LiYb<sub>2</sub>YSeS<sub>3</sub> [Pnma, No. 62] / r2SCAN meta-GGA / K<sub>0</sub>: 53 GPa
NaSbTeO6 [P-31c] / r2SCAN meta-GGA / calculated smallest direct gap: 3.49 eV
Cs3BO3 [R-3c] / r2SCAN meta-GGA / G-modulus: 6 GPa / elastic modulus: 18 GPa
Zr<sub>6</sub>Hg<sub>6</sub>C<sub>5</sub> [P-3m1, No. 164], (0001) facet / r2SCAN meta-GGA / work function: 4.39 eV
CsRbSc<sub>2</sub>O<sub>4</sub> [Pc, No. 7] / HSE06 hybrid DFT / calculated band-gap energy: 5.13 eV
Y<sub>4</sub>MgGeSi<sub>2</sub> [I4/mcm, No. 140] / r2SCAN meta-GGA / volume: 23.3 Å^3/atom
Al<sub>5</sub>Mo<sub>7</sub>N<sub>14</sub> [Cmcm, No. 63] / GGA-PBEsol / volume: 9.5 Å^3/atom
Bi<sub>2</sub>Mg<sub>6</sub>O<sub>9</sub> [P-3, No. 147] / DD-RSH-CAM with spin-orbit coupling / calculated energy by which the lowest direct gap exceeds the band gap with the DD-RSH-CAM functional: 0.61 eV
Ba<sub>3</sub>La<sub>2</sub>Si<sub>3</sub>O<sub>12</sub> [Ia-3d, No. 230] / HSE06 hybrid DFT / calculated smallest direct gap: 3.86 eV
Au12As [R-3] / r2SCAN meta-GGA / K<sub>0</sub>: 147 GPa
Zn<sub>15</sub>Hf<sub>16</sub>SnO<sub>48</sub> [R3, No. 146] / HSE06 hybrid DFT / volume: 11.8 Å^3/atom
Sr<sub>4</sub>YAlO<sub>6</sub>Cl<sub>2</sub> [Pmma, No. 51] / r2SCAN+rVV10 / ρ<sub>calc</sub>: 4.57 g cm⁻³ / crystal binding energy relative to isolated atoms: 5.79 eV per atom
HfTa<sub>16</sub>B<sub>4</sub>C<sub>15</sub> [P-3m1, No. 164] / r2SCAN meta-GGA / E<sub>f</sub>: -0.72 eV per atom
brannerite-type ZnV<sub>2</sub>O<sub>6</sub> / DD-RSH-CAM with spin-orbit coupling / calculated energy by which the lowest direct gap exceeds the band gap with the DD-RSH-CAM functional: 0.03 eV
In<sub>2</sub>Ti<sub>6</sub>N<sub>7</sub> [P-3m1, No. 164], neutral vacancy on the Ti sublattice / r2SCAN meta-GGA / vacancy-induced Δμ<sub>tot</sub>: 0.00 Bohr magnetons
FeB [Pnma], (310) surface / r2SCAN meta-GGA / work function: 4.98 eV
NaBaZrSbO<sub>6</sub> [P4/nmm, No. 129] / r2SCAN meta-GGA / volume: 13.5 Å^3/atom
TaNbReIn [P4/nmm, No. 129], (001) facet / r2SCAN meta-GGA / surface energy σ: 0.49 J m⁻²
Li<sub>4</sub>NiSn<sub>4</sub>O<sub>12</sub> [C2/m, No. 12] / HSE06 hybrid DFT / calculated smallest direct gap: 3.07 eV
MgSnF6 [P-31c] / r2SCAN+rVV10 / net magnetization: 0.00 Bohr magnetons per atom
Sn<sub>12</sub>Ge<sub>11</sub>TeO<sub>48</sub> [P2/m, No. 10] / B3LYP / calculated electronic band gap E<sub>g</sub> with SOC included: 1.68 eV / ρ<sub>calc</sub>: 6.47 g cm⁻³ / formation energy with respect to competing phases: 107 meV per atom
PaPo<sub>2</sub> [P-3m1, No. 164] / r2SCAN+D4 / E<sub>f</sub>: -0.69 eV per atom
Be<sub>31</sub>InPTe<sub>31</sub> [P1, No. 1] / HSE06 hybrid DFT / ρ<sub>calc</sub>: 5.07 g cm⁻³ / formation energy with respect to competing phases: 13 meV per atom
Sb<sub>9</sub>Te [P-3m1, No. 164] / r2SCAN+D4 / volume: 31.2 Å^3/atom